DFT results

We ran r2SCAN meta-GGA on oxygen vacancy with incorporated hydrogen near the interface of amorphous SiO2 on amorphous InGaZnO4, model 2 (in the amorphous SiO2, 5.7 Å away from interface 1) (remark: one site in one model; the passivant doesn't stay bonded at the defect; its depth differs with its charge; not checked against measurements) and found that its binding energy of H relative to interstitial H at 5.0 Å into the amorphous SiO2, positive for bound, EF at the a-InGaZnO4 VBM is 0.69 eV.